Compound  Space group  Method  Remark  Result
Ba10La2Cu3O6N6  Immm  r²SCAN  the magnetic order is undecided  maximum local moment m_max 0.14 μB; volume magnetization μ_0M 0.02 T; spin polarization ratio at the Fermi energy (absolute value) 86 %
Ca27HgC27Se8  P-6m2  B3LYP  -  V/N 20 Å3/atom